Simulation summary

Q: What does r2SCAN+rVV10 give for Ta2IrNi8 (space group C2/m) (+1.5% biaxial strain in the (001) plane, other dimensions held)?
A: The mean density of states in a window of roughly ±0.4 eV centred on EF is 1.014 states/eV per atom.

Task: estimate the PBEsol+SOC result for Ag3 Au3 Co1 In5 (space group P3m1, No. 156).
Answer: mean density of states in a window of roughly ±0.4 eV centred on EF 0.632 states/eV per atom, largest atomic spin magnetic moment 1.725 μ_B and largest magnitude of the atomic orbital moment μL 0.277 μ_B

Task: estimate the HISS result for Au1 Ga12 Pt1 Sr2 (space group I4/mmm, No. 139) (+3% biaxial strain in (100), no Poisson relaxation).
Answer: mean density of states in a window of roughly ±0.4 eV centred on EF 0.241 states/eV per atom, E_strain 17.52 meV/atom and mean in-plane stress σ∥ (positive = tensile) 4.386 GPa

Q: What does PBEsol give for Hf3ScGe4Sb4 (space group Fmm2)?
A: The mean density of states in a window of roughly ±0.4 eV centred on EF is 0.401 states/eV per atom.

Q: What does PBEsol give for TaV3Co4Ge4 (space group Pm)?
A: The mean density of states in a window of roughly ±0.4 eV centred on EF is 0.822 states/eV per atom.

Task: estimate the BEEF-vdW result for Al9 Cu4 Ni1 Ru2 (space group P4mm, No. 99).
Answer: mean density of states in a window of roughly ±0.4 eV centred on EF 0.295 states/eV per atom

Task: estimate the PBEsol result for Cr1 Mo1 Sb4 (space group Cm, No. 8).
Answer: mean density of states in a window of roughly ±0.4 eV centred on EF 0.534 states/eV per atom and largest atomic spin magnetic moment 1.812 μ_B

Q: What does r2SCAN+D3(BJ)-ATM give for Hf3 Nb1 O8 (space group Cmmm, No. 65) (+2% [001] uniaxial strain, lateral dimensions fixed) (remark: doubtful: a missing or small moment may come from starting with too little spin, or none)?
A: The mean density of states in a window of roughly ±0.4 eV centred on EF is 0.407 states/eV per atom.

Task: estimate the r2SCAN result for Ag2 Au2 Ti7 Zr1 (space group I4mm, No. 107) ((001) biaxial strain, ε = +0.75%).
Answer: mean density of states in a window of roughly ±0.4 eV centred on EF 0.669 states/eV per atom, E_strain 0.469 meV/atom and mean in-plane stress σ∥ (positive = tensile) 0.724 GPa

Q: What does r2SCAN+rVV10 give for Co2 In1 Sr2 (space group Immm, No. 71) (treated as non-magnetic)?
A: The mean density of states in a window of roughly ±0.4 eV centred on EF is 1.101 states/eV per atom and the ΔE vs. the FM-initialized calculation is 384.5 meV per Co atom.

Q: What does HSE06 give for Mg2PdAu3Zn10 (space group Cm)?
A: The mean density of states in a window of roughly ±0.4 eV centred on EF is 0.243 states/eV per atom.

Task: estimate the WC result for Ca3 Ga1 Zn2 (space group P-3m1, No. 164) ((10-10) biaxial strain, ε = +1%).
Answer: mean density of states in a window of roughly ±0.4 eV centred on EF 0.570 states/eV per atom

Q: What does MGGAC give for MgNi2Te3 (space group P6322)?
A: The mean density of states in a window of roughly ±0.4 eV centred on EF is 0.570 states/eV per atom.

Q: What does r2SCAN give for Al3 As2 B3 Sb4 (space group P3m1, No. 156) ((0001) biaxial strain, ε = -2.4%)?
A: The mean density of states in a window of roughly ±0.4 eV centred on EF is 0.137 states/eV per atom, the E_strain is 13.00 meV/atom and the mean in-plane stress σ∥ (positive = tensile) is -3.804 GPa.

Task: estimate the PBEsol result for MnFeIr2Co2In2 (space group P-4m2) (P-4m2 order with 33% unlike pairs).
Answer: mean density of states in a window of roughly ±0.4 eV centred on EF 0.580 states/eV per atom, spin polarization around the Fermi energy 12.80 %, largest atomic spin magnetic moment 3.024 μ_B and energy difference ΔE with respect to the P-4m2 arrangement having 100% dissimilar-atom pairs -25.79 meV/atom

Task: estimate the LDA (VWN) result for pyrite-type iridium disulfide.
Answer: mean density of states in a window of roughly ±0.4 eV centred on EF 0.687 states/eV per atom

Q: What does OFR2 give for Nb1 S3 Se5 W3 (space group P3m1, No. 156) (at p = 3 GPa)?
A: The mean density of states in a window of roughly ±0.4 eV centred on EF is 0.228 states/eV per atom.

Task: estimate the PBEsol result for triiron boride (space group Pnma, No. 62) (uniaxial [001] strain of +0.5%).
Answer: mean density of states in a window of roughly ±0.4 eV centred on EF 1.014 states/eV per atom, spin polarization around the Fermi energy 9.99 %, largest atomic spin magnetic moment 2.071 μ_B, E_strain 0.213 meV/atom and uniaxial stress σ (positive in tension) 1.404 GPa

Task: estimate the rev-vdW-DF2 result for W3MnSe8 (space group R-3m).
Answer: mean density of states in a window of roughly ±0.4 eV centred on EF 0.539 states/eV per atom, spin polarization around the Fermi energy 25.05 % and largest atomic spin magnetic moment 2.366 μ_B

Q: What does r2SCAN+rVV10 give for Se8 Ta1 Zr3 (space group P2/m, No. 10)?
A: The mean density of states in a window of roughly ±0.4 eV centred on EF is 0.289 states/eV per atom.

Q: What does MS0 give for As3 In4 S4 Sb1 Sn4 (space group R3m, No. 160)?
A: The mean density of states in a window of roughly ±0.4 eV centred on EF is 0.125 states/eV per atom.

Task: estimate the r2SCAN result for Ag1 Au3 Ni8 (space group P-6m2, No. 187).
Answer: mean density of states in a window of roughly ±0.4 eV centred on EF 1.169 states/eV per atom, spin polarization around the Fermi energy -70.38 % and largest atomic spin magnetic moment 0.762 μ_B

Q: What does vdW-DF-C09 give for Ge3 In8 (space group C2/m, No. 12) (remark: doubtful)?
A: The mean density of states in a window of roughly ±0.4 eV centred on EF is 0.423 states/eV per atom.

Task: estimate the HSE06 result for Mo3 Re1 Sn4 W4 (space group Amm2, No. 38) ((100) biaxial strain, ε = -1.5%).
Answer: mean density of states in a window of roughly ±0.4 eV centred on EF 0.305 states/eV per atom, E_strain 10.26 meV/atom and mean in-plane stress σ∥ (positive = tensile) -6.287 GPa